According to PBE0-D3(BJ), the gas-phase reaction Ir(thd)(chd) + H2 → IrH(chd) + Hthd (chd: 1,3-cyclohexadiene, thd: 2,2,6,6-tetramethyl-3,5-heptanedionato) (remark: not checked against measurements; the saddle lies below the separated products; oxidative addition wasn't searched) has an activation enthalpy at 298 K (one step, from separated reactants) of 91.8 kJ/mol and an activation entropy at 298 K and 1 bar (one step, from separated reactants) of -100 J/(mol K).

According to PBE0-D3(BJ), the gas-phase reaction Pt(iPr-amd)2 + H2O → Pt(OH)(iPr-amd) + HiPr-amd (iPr-amd: N,N'-diisopropylacetamidinato) (remark: not checked against measurements) has a reaction enthalpy at 298 K of 134.6 kJ/mol and a reaction entropy at 298 K and 1 bar of 72 J/(mol K).

At the vdW-DF2 level, Hf(NEtMe)4 adsorbed on bare Cu(111) (undissociated, 0.67 molecules/nm²) (remark: the same calculation in r2SCAN+rVV10 missed its lab check) shows an adsorption energy (negative if bound) of -0.92 eV.

At the HSE level, Mg_Zn + H near the interface of amorphous Al2O3 on amorphous InGaZn4O7 (depth in a-InGaZn4O7 = 2.4 Å, relative to interface 1) (remark: one site in one model; not checked against measurements) shows a binding energy (positive if bound) relative to a free H atom (Fermi level at the VBM of amorphous InGaZn4O7) of 5.17 eV, a binding energy (positive if bound) relative to a free H atom (Fermi level at mid-gap of amorphous InGaZn4O7) of 3.94 eV and a binding energy (positive if bound) relative to a free H atom (Fermi level at the CBM of amorphous InGaZn4O7) of 2.70 eV.

At the optB88-vdW//rev-vdW-DF2 level, CH3NC on the Si/Ti-terminated C54 TiSi2(131) surface (a < b < c setting) (remark: the same calculation in rev-vdW-DF2 missed its lab check) shows a formation energy (against CH4(g), NH3(g) and H2(g)) of 1.86 eV.

According to harmonic transition-state theory on rev-vdW-DF2, the reaction Ni(dmap)* → Ni(CH3N(CH3)CH2C(CH3)O)* + H* on Al/Ni-terminated NiAl(110) (dmap: 1-dimethylamino-2-propoxide) (remark: this method missed its lab check on barriers; the barrier may be too low, as DFT didn't follow the whole path) has a log10 of the forward rate constant in s⁻¹ (200 °C) of 3.5, a log10 of the forward rate constant in s⁻¹ (300 °C) of 5.2, a log10 of the forward rate constant in s⁻¹ (400 °C) of 6.4 and a log10 of the backward rate constant in s⁻¹ (300 °C, per site at unit coverages) of 9.6.

At the r²SCAN level, an extra Sn atom in FSG dielectric (SiOF) (7% F) (net charge +1, mean of the cells) (remark: the glass is a bond-switching model) shows a Bader charge of Sn (at the start of migration) of 0.89 e, a net spin moment (at the start of migration) of 1 μB, a distance from Sn to its nearest atom (at the start of migration) of 2.48 Å and a strain energy of the glass (at the start of migration) of 0.42 eV.

According to harmonic transition-state theory on r2SCAN+rVV10//rev-vdW-DF2, the reaction CH3CH2CH* → CH3CH2C* + H* on Pt(111) (remark: the same calculation in rev-vdW-DF2 missed its lab check on barriers; the saddle has no imaginary mode on a rigid slab; the saddle is mainly another motion than the bond's breaking) has a log10 of the forward rate constant in s⁻¹ (200 °C) of 11.5, a log10 of the forward rate constant in s⁻¹ (300 °C) of 11.6, a log10 of the forward rate constant in s⁻¹ (400 °C) of 11.8 and a log10 of the backward rate constant in s⁻¹ (300 °C, per site at unit coverages) of 2.1.

According to a collision-limit estimate on r2SCAN-D4//PBE0-D3(BJ), the gas-phase reaction Si(OMe)3(StBu) → Si(OMe)3 + StBu (remark: not checked against measurements) has a log10 of an upper bound on the high-pressure rate constant in s⁻¹ (200 °C) of -21.1, a log10 of an upper bound on the high-pressure rate constant in s⁻¹ (300 °C) of -13.9 and a log10 of an upper bound on the high-pressure rate constant in s⁻¹ (400 °C) of -8.9.

According to r2SCAN+rVV10, a surface Si atom (bonded to O and 2 Si, and to F of the adsorbate; 1.3 Å below the adsorbate-free surface's top heavy atom) beside reacted NF3 (split into N (on Si) and 3 × F (on Si)) on Si(100)-(2×1), with one OH and one H on each dimer, and every OH on the same side of the row (coverage 0.85 per nm²) (remark: other products may be lower) has a bond length Si-O of 1.62 Å, a shortest bond length Si-Si of 2.36 Å, a longest bond length Si-Si of 2.39 Å and a bond length Si-F (to the adsorbate) of 1.80 Å.

According to r²SCAN, an In atom (bonded to 6 O; 3.76 Å from the defect) at an O vacancy (charge +2; the missing O was bonded to 1 In, 1 Ga and 1 Zn; nearest metals Ga at 2.1 Å, Zn at 2.1 Å, In at 2.3 Å, In at 3.7 Å and In at 3.8 Å) in amorphous In-Ga-Zn oxide (In:Ga:Zn = 2:1:1) (remark: such values missed their lab check, which had only other elements; a learned potential made the glass; the sign means little, as η is near 1) has a quadrupole coupling C_Q of ¹¹⁵In of 87 MHz and a field-gradient asymmetry η of 0.98.

According to r2SCAN+rVV10, polar orthorhombic (Pca21) Hf0.5Zr0.5O2 with Al on 6.25% of the cation sites and compensating vacancies on 1.56% of the O sites (zero external stress, one Hf15Zr15Al2O63 SQS supercell, one domain, index 1 for the long axis and 3 for the polar axis, pointing along P relative to fluorite) (remark: not checked against measurements) has an elastic constant C44 of 72 GPa, an elastic constant C55 of 59 GPa and an elastic constant C66 of 102 GPa.

At the r²SCAN level, a Ga atom (bonded to 4 O; 2.73 Å from the defect) at an O vacancy (charge +2; the missing O was bonded to 2 Ga and 1 Zn; nearest metals Ga at 1.8 Å, Zn at 2.0 Å, Ga at 2.7 Å, Zn at 3.0 Å and Zn at 3.5 Å) in amorphous 1:3:6 indium-gallium-zinc oxide (remark: such values missed their lab check; a learned potential made the glass; includes a lasting rearrangement of the glass) shows a quadrupole coupling C_Q of ⁷¹Ga of 21.4 MHz and a field-gradient asymmetry η of 0.31.

At the ωB97M-V//r2SCAN+rVV10 level, the reaction O-H* + RuCpEt(CO)2 → O-Ru(C5H5)(CO)2* + C2H6 (RuCpEt(CO)2 = dicarbonyl(cyclopentadienyl)(ethyl)ruthenium) on a-Al2O3 with a surface OH coverage of 7.2 per nm² (1.11 nm² supercell) (remark: r2SCAN+rVV10 missed its lab check on barriers; includes a surface proton's move; one patch of a glass that a learned potential made; the saddle may be that of another motion; the slab has a lower form) shows an activation barrier (from the adsorbed state) of 1.71 eV.

At the DD-RSH-CAM level, the point defect Cd_Si in sinoite (disilicon dinitride oxide) shows a distance from the Cd atom to its nearest neighbour, O (charge -1) of 1.98 Å, a displacement of the Cd atom from the lattice site (charge -1) of 0.46 Å, a distance from the Cd atom to its nearest neighbour, O (charge -2) of 2.02 Å, a displacement of the Cd atom from the lattice site (charge -2) of 0.27 Å, a distance from the Cd atom to its nearest neighbour, N (charge -4) of 2.18 Å and a displacement of the Cd atom from the lattice site (charge -4) of 0.79 Å.

According to LDA on PBEsol geometries, randomly distributed substitutional Cl on C sites in titanium(IV) carbide in Fm-3m, cubic (12.0 defects per 100 lattice sites, i.e. 24% of the C sublattice) has a density of states at the Fermi level of 0.39 states/(eV atom).